DFT results

| Crystal | Symmetry | Functional | ΔEf [eV atom⁻¹] |
|---|---|---|---|
| tetragonal AlAu5 | P4/mmm, tetragonal | DFT (r2SCAN) | -0.14 |
| orthorhombic BiInY2O7 | Ama2, orthorhombic | DFT-PBEsol | -2.32 |
| Au2AgIn | P4/mmm | DFT-PBEsol | -0.11 |
| trigonal Zr2O | P-3m1, trigonal | RPA@r²SCAN | -1.89 |